[TM] Fr₂K₄I₄BrCl (space group Cm, no. 8): energy relative to the composition-weighted average of FrK₂I₂Br and FrK₂I₂Cl in their Cm forms = 0.989 meV atom⁻¹